- Co8 Sn1 (I4/mmm): DFT-PBEsol elastic constant C13 161.6 GPa, elastic constant C33 293.0 GPa, elastic constant C44 127.4 GPa, largest spin moment on one atom 1.476 μB, Poisson's ratio (Hill average) 0.304, longitudinal speed of sound in a polycrystal 5.843 km/s